{"compound": "Co at the Σ11 (332)[1-10] STGB of Cu (fcc)", "system": "Cu-site substitution, solute areal density 3.34 nm⁻²", "method": "DFT-LDA", "remark": "the solute's site lies off the boundary plane", "magnetic moment of the Co solute [μB]": 1.30}
{"compound": "Co substituting for Ni at the Σ3 (112)[1-10] symmetric tilt grain boundary in CsCl-type NiAl", "system": "2.49 solute atoms per nm²", "method": "GGA-PBEsol", "remark": "the solute's site lies off the boundary plane; the functionals differ on the solute's moment", "magnetic moment of the Co solute [μB]": 0.00}
{"compound": "cobalt on the Ru sublattice at the Σ3 (111)[1-10] symmetric tilt grain boundary in RuAl with the CsCl structure", "system": "number of solute atoms per unit GB area = 1.62 nm⁻²", "method": "GGA-PBEsol", "remark": "the functionals differ on the solute's moment", "magnetic moment of the Co solute [μB]": 0.00}
{"compound": "Co impurity at the hcp Ru (10-13)[1-210] symmetric tilt GB", "system": "Ru-site substitution, solute areal density 4.5 nm⁻²", "method": "GGA-PBEsol", "remark": "the functionals differ on the solute's moment", "magnetic moment of the Co solute [μB]": 0.92}